Crystal & Space group & Case & Method & Result \\
\hline
Sc2TaCo & Imm2 & - & HSEsol & DOS near EF (about ±0.2 eV) 0.459 states/eV per atom; mean carrier speed at the Fermi energy 4.544 10⁵ m/s \\
AlCoNi2C & P4/mmm, No. 123 & - & hybrid DFT (HSE06) & calculated bandgap energy 0.00 eV \\
Au3Ni4In2 & C2/m & - & hybrid DFT (HSE06) & formation energy -0.06 eV atom⁻¹ \\
Ta4NbMo & Amm2 & - & AM05 & calculated bandgap energy 0.00 eV \\
LaZnSi2 & P21/m, No. 11 & +0.75% uniaxial strain along [100] & DFT (PBEsol) & volume 19.4 Å³ per atom \\
W4AuGeC2 & P-6m2, No. 187 & - & DFT-LDA & volume 13.3 Å³ per atom \\
IrCuMgGa & I-4m2, No. 119 & - & DFT (PBEsol) & formation energy -0.29 eV atom⁻¹ \\
YLuAl2O6 & P-3m1, No. 164 & +1% uniaxial strain along [1-100] & revTPSS & hole effective mass (harmonic mean over directions) 1.180 m_0; strain energy per atom -0.336 meV per atom; axial stress under uniaxial loading (tensile positive) 1.774 GPa \\
In4As3 & R-3m, No. 166 & at 4 GPa & DFT (PBEsol) & DOS near EF (about ±0.2 eV) 0.444 states/eV per atom \\
W2GeSn3 & Cm, No. 8 & - & PET-MAD-S 1.6 (machine-learned potential) & volume 18.3 Å³ per atom \\
carbon diselenide & Pa-3, No. 205 & at 3 GPa & HSE06+D3 & volume 24.9 Å³ per atom \\
CsKCu2C4 & P4/mmm & +1.5% biaxial strain in the (001) plane, other dimensions held & hybrid DFT (HSE06) & average distance from each atom to its closest neighbor 1.932 Å; minimum distance from Cs to its nearest neighbors 3.386 Å; largest Cs–ligand distance in the first coordination shell 3.387 Å \\